DFT results

Sn3Ge3Si2 in Pmm2, #25, Pb_Sn defect (next to 4 Si), on 1 of 12 sublattice sites
functional: r2SCAN meta-GGA
substitution energy: 0.57 eV

Ta4CuGa in P4/mcc, Nb substituting for Ta, 1 in 16
functional: r2SCAN meta-GGA
substitution energy: 0.03 eV

W7Mo in R-3m, #166, Nb_Mo defect, on 1 of 4 sublattice sites
functional: LAK
remark: doubtful: it includes the strain energy of another functional's geometry
substitution energy: -0.26 eV

NiAs-type SnCu, Au_Cu defect, on 1 of 16 sublattice sites
functional: r2SCAN meta-GGA
substitution energy: -0.27 eV

Ba3BiO in R-3m, #166, Si_Bi defect, on 1 of 7 sublattice sites
functional: optB88-vdW
remark: doubtful: it includes the strain energy of another functional's geometry
substitution energy: 1.61 eV

Ge3Si7C2 in P3m1, #156, In_Ge defect (next to 1 Ge and 3 Si), on 1 of 12 sublattice sites
functional: GGA-PBEsol
substitution energy: 1.40 eV

2H-GaS, Sb_Ga defect, on 1 of 16 sublattice sites
functional: HSE06 hybrid DFT
remark: doubtful: it includes the strain energy of another functional's geometry
substitution energy: 2.76 eV

RuIr3 in C2/m, #12, Ni_Ir defect (site 3 of 3), on 1 of 24 sublattice sites
functional: GGA-PBEsol
substitution energy: 0.30 eV

kotulskite (PdTe) in P63/mmc, #194, I_Te defect, on 1 of 16 sublattice sites
functional: r2SCAN meta-GGA
substitution energy: 0.46 eV

CdHgSeTe in P3m1, P substituting for Se (site 1 of 3), 1 in 9
functional: GGA-PBEsol
substitution energy: 1.28 eV

AuCuIn2Te4 in I-42m, #121, Hg_Au defect, on 1 of 5 sublattice sites
functional: MACE-MPA-0 (machine-learned potential)
substitution energy: 0.23 eV

Pt5NiAs in Pmmm, #47, Sn_As defect, on 1 of 4 sublattice sites
functional: GGA-PBEsol
substitution energy: 0.01 eV

Sc2Cu2Zn3 in C2/m, #12, Cd_Zn defect (12-fold site), on 1 of 12 sublattice sites
functional: GAM
remark: doubtful: it includes the strain energy of another functional's geometry
substitution energy: 0.39 eV

In3Ga2AlSb6 in Pm, #6, Si_Sb defect (next to 1 Ga and 3 In), on 1 of 12 sublattice sites
functional: DFT-LDA
remark: doubtful: it includes the strain energy of another functional's geometry
substitution energy: 0.91 eV

La2AuCu4Si3 in C222, #21, Ga_Si defect (4-fold site), on 1 of 9 sublattice sites
functional: HSE06 hybrid DFT
remark: doubtful: it includes the strain energy of another functional's geometry
substitution energy: -0.15 eV

Zn4SSe3 in P-43m, Sb substituting for S, 1 in 4
functional: r2SCAN meta-GGA
substitution energy: 3.05 eV

La2IrGe3 in P6/mmm, K substituting for La (next to 12 Ge), 1 in 8
functional: PET-MAD-S 1.6 (machine-learned potential)
substitution energy: 2.02 eV

zinc blende GaSb, P_Sb defect, on 1 of 16 sublattice sites
functional: MACE-MPA-0 (machine-learned potential)
substitution energy: -0.27 eV

Y2CuNi3Ge4 in P-4m2, #115, Pb_Ge defect (site 2 of 3), on 1 of 12 sublattice sites
functional: DFT-LDA
remark: doubtful: it includes the strain energy of another functional's geometry
substitution energy: 1.86 eV

SrAl4O7 in C2/c, #15, As_O defect (site 1 of 4), on 1 of 28 sublattice sites
functional: SCAN+rVV10
remark: doubtful: it includes the strain energy of another functional's geometry
substitution energy: 8.19 eV

GaSn2Sb in I-42d, Cd substituting for Ga, 1 in 8
functional: HSE06 hybrid DFT
remark: doubtful: it includes the strain energy of another functional's geometry
substitution energy: 0.83 eV

D022 VAl3, Cd_V defect, on 1 of 9 sublattice sites
functional: HSE06 hybrid DFT
substitution energy: 3.61 eV

Li2O in Pnma, Cd substituting for Li (3-fold site), 1 in 32
functional: HSE06 hybrid DFT
substitution energy: 5.16 eV

ZnTe in P6422, #181, Ir_Zn defect, on 1 of 12 sublattice sites
functional: GGA-PBEsol
remark: doubtful
substitution energy: 1.80 eV